diamond cubic Si, substitutional Ag, net spin 1 μB at charge 0 and 2 μB at charge -1 by HSE06 (remark: the spin is unsure; such values missed their lab check) → energy released on relaxing charge state 0 from the equilibrium geometry of charge state -1 to its own 0.08 eV, SHR in charge state 0, from the geometry of charge state -1 4.9, effective phonon energy ħΩ in charge state 0, along the 0/-1 configuration coordinate 16 meV, energy released on relaxing charge state -1 from the equilibrium geometry of charge state 0 to its own 0.12 eV, SHR in charge state -1, from the geometry of charge state 0 6.2, effective phonon energy ħΩ in charge state -1, along the 0/-1 configuration coordinate 19 meV
InGaZnO4 (P2/m), Se on O's site, with its cations ordered, on the O site with 2 Ga + 2 Zn neighbours at a mean 2.03 Å, net spin 0 μB at charge +2 and 1 μB at charge +1 by HISS (remark: one charge is never the lowest (negative U); from an extrapolated curve; such values missed their lab check) → energy released on relaxing charge state +1 from the equilibrium geometry of charge state +2 to its own 2.95 eV
α-quartz SiO2, Nb dopant on a Si site, net spin 0 μB at charge +1 and 1 μB at charge 0 by r²SCAN (remark: such values missed their lab check) → energy released on relaxing charge state +1 from the equilibrium geometry of charge state 0 to its own 1.51 eV, SHR in charge state +1, from the geometry of charge state 0 44, effective phonon energy ħΩ in charge state +1, along the +1/0 configuration coordinate 29 meV, energy released on relaxing charge state 0 from the equilibrium geometry of charge state +1 to its own 1.41 eV, SHR in charge state 0, from the geometry of charge state +1 37, effective phonon energy ħΩ in charge state 0, along the +1/0 configuration coordinate 31 meV
4H-SiC (P63mc), S on C's site, on the hexagonal site of C, net spin 0 μB at charge +2 and 1 μB at charge +1 by DD-r2SCAN (remark: from an extrapolated curve; such values missed their lab check) → energy released on relaxing charge state +1 from the equilibrium geometry of charge state +2 to its own 0.43 eV, SHR in charge state +1, from the geometry of charge state +2 8.2
baddeleyite-type HfO2, Ti dopant on a Hf site, net spin 1 μB at charge -1 and 2 μB at charge -2 by r²SCAN (remark: such values missed their lab check) → energy released on relaxing charge state -1 from the equilibrium geometry of charge state -2 to its own 0.74 eV, SHR in charge state -1, from the geometry of charge state -2 13, effective phonon energy ħΩ in charge state -1, along the -1/-2 configuration coordinate 49 meV, effective phonon energy ħΩ in charge state -2, along the -1/-2 configuration coordinate 42 meV
β-Ga2O3 (C2/m), vacancy of O, on the O site with 3 Ga neighbours at a mean 1.87 Å, net spin 1 μB at charge +1 and 0 μB at charge 0, in a metastable form at charge +1 by DD-r2SCAN (remark: one charge is never the lowest (negative U); such values missed their lab check) → energy released on relaxing charge state +1 from the equilibrium geometry of charge state 0 to its own 1.36 eV, SHR in charge state +1, from the geometry of charge state 0 46, effective phonon energy ħΩ in charge state +1, along the +1/0 configuration coordinate 25 meV, energy released on relaxing charge state 0 from the equilibrium geometry of charge state +1 to its own 1.50 eV, SHR in charge state 0, from the geometry of charge state +1 42, effective phonon energy ħΩ in charge state 0, along the +1/0 configuration coordinate 31 meV
wurtzite GaN, nitrogen–gallium divacancy, net spin 1 μB at charge +3 and 2 μB at charge +2 by DD-r2SCAN (remark: the spin is unsure; may be a broken-symmetry spin state; such values missed their lab check) → energy released on relaxing charge state +3 from the equilibrium geometry of charge state +2 to its own 0.65 eV, SHR in charge state +3, from the geometry of charge state +2 17, effective phonon energy ħΩ in charge state +3, along the +3/+2 configuration coordinate 33 meV, energy released on relaxing charge state +2 from the equilibrium geometry of charge state +3 to its own 0.52 eV, SHR in charge state +2, from the geometry of charge state +3 13, effective phonon energy ħΩ in charge state +2, along the +3/+2 configuration coordinate 32 meV
beta-Si3N4 (P63/m), As on Si's site, net spin 1 μB at charge -4 and 0 μB at charge -5 by HSE06 (remark: it has rearranged away from the named sites; one charge is never the lowest (negative U); an unsure charge correction; such values missed their lab check) → energy released on relaxing charge state -4 from the equilibrium geometry of charge state -5 to its own 0.86 eV, SHR in charge state -4, from the geometry of charge state -5 23, effective phonon energy ħΩ in charge state -4, along the -4/-5 configuration coordinate 30 meV, energy released on relaxing charge state -5 from the equilibrium geometry of charge state -4 to its own 1.33 eV, SHR in charge state -5, from the geometry of charge state -4 27, effective phonon energy ħΩ in charge state -5, along the -4/-5 configuration coordinate 45 meV